DFT results

monoclinic HfO$_2$, F$_{O}$–V$_{O}$ center, charge 0, spin 1/2, on the O site with 4 Hf at a mean 2.20 Å and the O site with 3 Hf at a mean 2.08 Å, about C1 symmetry, nucleus: F with 3 Hf at 2.13 to 2.26 Å, part of the defect, 2.21 Å from the atom with the most spin
functional: HSE06
remark: in a test radical the isotropic part was over 25% off the all-electron value
¹⁹F principal hyperfine coupling constant (smallest in magnitude): 9.15 MHz
¹⁹F principal hyperfine coupling constant (intermediate in magnitude): 10.1 MHz
largest-magnitude ¹⁹F HFC tensor principal component: 75.4 MHz
core-polarization contribution to the isotropic ¹⁹F hyperfine constant: -12.3 MHz